With r2SCAN, we obtain for the (001) face of La₄Sn₂O in I4/mmm (outermost layer La, subsurface Sn) a workfunction of 2.61 eV.

With r2SCAN, we obtain for the (0001) face of MoNiP₈ in P-31c (outermost layer a half-occupied layer of Ni, subsurface P) a workfunction of 4.70 eV.

Calculations on the (111) face of Heusler Pd₂MnAl in Fm-3m (outermost layer Mn, subsurface Pd) with r2SCAN yield a workfunction of 3.66 eV.

Calculations on the (100) face of LaMg₄Pd in Pmma (outermost layer Mg, subsurface Mg and LaMgPd) with r2SCAN yield a workfunction of 3.31 eV.

With r2SCAN, we obtain for the (001) face of BaIrZnGa₂ in P4/mmm (outermost layer BaZn, subsurface IrGa₂) a workfunction of 3.00 eV.

Calculations on the (100) face of Ag₂Te₂S in C2/m (outermost layer Te, subsurface Ag) with r2SCAN+rVV10 yield a workfunction of 4.30 eV.

Calculations on the (010) face of ScNiPtCu in Pmmm (outermost layer NiCu, subsurface ScPt) with r2SCAN yield a workfunction of 4.28 eV.

Calculations on the (101) face of NiUSe₃ in Pnma (outermost layer 2 Se, subsurface U) with r2SCAN yield a workfunction of 4.47 eV.

With r2SCAN, we obtain for the (101) face of YSi₃ in I4/mmm (outermost layer a half-occupied layer of Si, subsurface Y) a workfunction of 4.06 eV.

Calculations on the (100) face of cubic double perovskite barium magnesium rhenium oxide (outermost layer O, subsurface 2 Ba) with r2SCAN yield a workfunction of 1.81 eV.

Calculations on the (001) surface of Cs5Cd2Tl11 in Amm2 (ending in Tl over 2 Cs, Tl, 2 Tl, 2 Cs, 2 Tl (out of CsTl2) and 2 Cd) with r2SCAN yield a workfunction of 1.74 eV.

With r2SCAN, we obtain for the (100) face of cubic Laves phase ThMg₂ (outermost layer Th, subsurface 2 Mg) a workfunction of 3.27 eV.

With r2SCAN, we obtain for the (100) face of CaIrIn₂Ga₂ in Pmma (outermost layer Ga, subsurface In) a workfunction of 4.19 eV.

With r2SCAN, we obtain for the (131) surface of Fe3Pd2Pt in Cmmm (ending in Fe3Pd2Pt over Fe3Pd2Pt) a workfunction of 4.73 eV.

With r2SCAN, we obtain for the (0001) face of hexagonal niobium diboride (outermost layer 2 B, subsurface Nb) a workfunction of 6.34 eV. In the lab, NbB2 (P6/mmm) shows a work function of 4.03 eV (extrapolated to 0 K from linear high-temperature dependence).

Calculations on the (0001) face of niobium disulphide (NbS₂) in R-3m (outermost layer S, subsurface Nb) with r2SCAN+rVV10 yield a workfunction of 5.48 eV.

Calculations on the (011) face of LiNb₁₀O₁₈ in P2₁/c (outermost layer a half-occupied layer of Li₂O₂, subsurface NbO₄) with r2SCAN yield a workfunction of 3.96 eV.

Calculations on the (10-10) face of Y₃Zr₃CuTe₂ in P-62m (outermost layer Y, subsurface Te) with r2SCAN yield a workfunction of 3.12 eV.

With r2SCAN, we obtain for the (111) surface of Pr3InO in Pm-3m (ending in O over Pr3In) a workfunction of 3.76 eV.

Calculations on the (101) face of MgPt₅As in P4/mmm (outermost layer Pt, subsurface Pt and MgAs) with r2SCAN yield a workfunction of 4.90 eV.

Calculations on the (111) face of CsCl-type HoRh (outermost layer Ho, subsurface Rh) with r2SCAN yield a workfunction of 2.64 eV.

Calculations on the (0001) face of ErIrSn in P-62m (outermost layer Er₃Ir, subsurface Ir₂Sn₃) with r2SCAN yield a workfunction of 3.17 eV.

With r2SCAN, we obtain for the (101) face of Zr₄CoP in P4/mcc (outermost layer 2 Zr, subsurface CoP) a workfunction of 3.50 eV.

With r2SCAN, we obtain for the (001) face of BiZr₂O₂ in I4/mmm (outermost layer a half-occupied layer of Bi, subsurface Zr) a workfunction of 5.07 eV.